Calculated properties

Formula  System  Method  Length of the defect's H-B bond [Å]
hexagonal BN  H at an interstitial site (H_i), trigonal C_3v center with net charge -1, cell parameters taken from experiment  HSE06  1.204